DFT results

Cu6Sn4Si6P12S in I-43m was studied in r2SCAN+rVV10, where its computed least direct gap equals 0.91 eV.
Within hybrid DFT (HSE06), Ba3Hf2O6(O2) in C2/m is found to have a computed least direct gap of 5.04 eV, a computed band gap with spin-orbit coupling of 5.00 eV, a density of 7.61 g/cm³ and an energy above competing phases of 55 meV/atom.
Ag3TaTe4 in P-43m was studied in r2SCAN+rVV10, where its computed least direct gap equals 1.82 eV.
Zn2(NH2)F3 in P2_1/m was studied in hybrid DFT (HSE06), where its computed least direct gap equals 4.89 eV.